DFT results

spinel CuRh2S4 [No. 227] | r²SCAN | heat of formation: -0.58 eV/atom
hexagonal diyttrium dioxide sulfide | r²SCAN | heat of formation: -3.52 eV/atom
CuMoO4 [P-1] | r²SCAN | heat of formation: -1.62 eV/atom; vs experimental value: formation enthalpy = -225 kcal/mol (298 K)
tetragonal AlBeGaSe4 [No. 82] | r²SCAN | heat of formation: -0.89 eV/atom
tetragonal S4Ti5 [No. 87] | r²SCAN | heat of formation: -1.42 eV/atom
orthorhombic CdCsSe3Sm [No. 63] | r2SCAN+rVV10 | heat of formation: -1.61 eV/atom
NiFe2(PO4)2 [P21/c] | r2SCAN+U | heat of formation: -2.11 eV/atom
tetragonal gadolinium oxytelluride [No. 139] | r²SCAN | heat of formation: -3.19 eV/atom
urusovite AlAsCuO5 | r²SCAN | heat of formation: -1.82 eV/atom
rhombohedral BiI6InK2 [No. 146] | r2SCAN+rVV10 | heat of formation: -0.95 eV/atom
monoclinic DyFMoO4 [No. 14] | r²SCAN | heat of formation: -3.09 eV/atom
hexagonal LaNiP [No. 194] | r²SCAN | heat of formation: -1.26 eV/atom
orthorhombic dimagnesium silicate [No. 36] | r²SCAN | heat of formation: -2.87 eV/atom; vs experimental value: Mg2SiO4 (Pnma): formation enthalpy = -2176.9 kJ/mol (single crystal, 298.15 K, HF solution calorimetry)
orthorhombic MgAlF5·2H2O [No. 74] | r²SCAN | heat of formation: -2.57 eV/atom
hexagonal europium triperchlorate [No. 176] | r²SCAN | heat of formation: -0.47 eV/atom
ThCr2Si2-type Co2LaP2 | r²SCAN | heat of formation: -1.01 eV/atom
tetragonal Mg2SSe [No. 122] | r²SCAN | heat of formation: -1.55 eV/atom
rhombohedral InSnTe [No. 166] | r2SCAN+rVV10 | heat of formation: -0.28 eV/atom
tetragonal Bi2BrO4Tb [No. 123] | r²SCAN | heat of formation: -2.18 eV/atom
rhombohedral Bi2Cu4S5 [No. 166] | r²SCAN | heat of formation: -0.20 eV/atom
rhombohedral CoFe4MgO8 [No. 160] | r2SCAN+U | heat of formation: -1.84 eV/atom
Na3MgHP2O8 [P-1] | r²SCAN | heat of formation: -2.43 eV/atom
cubic trimagnesium diphosphide [No. 206] | r²SCAN | heat of formation: -0.82 eV/atom; vs experimental value: formation enthalpy = -466 kJ/mol (cubic)
1T-CNb2S2 | r2SCAN+rVV10 | heat of formation: -1.05 eV/atom
monoclinic Ni3Te2 [No. 11] | r²SCAN | heat of formation: -0.15 eV/atom
rhombohedral barium metaborate [No. 167] | r²SCAN | heat of formation: -2.90 eV/atom
Sc5Sb4S [I4/mmm] | r²SCAN | heat of formation: -1.27 eV/atom
Sr6NiRu2O12 [C2/m] | r2SCAN+U | heat of formation: -2.46 eV/atom
trigonal BaF6Mn2 [No. 162] | r2SCAN+U | heat of formation: -3.35 eV/atom
monoclinic B3O6Sb [No. 5] | r²SCAN | heat of formation: -2.29 eV/atom
orthorhombic SbSc3Te2 [No. 71] | r2SCAN+rVV10 | heat of formation: -1.27 eV/atom
tetragonal BeF12Li6Zr [No. 141] | r²SCAN | heat of formation: -3.46 eV/atom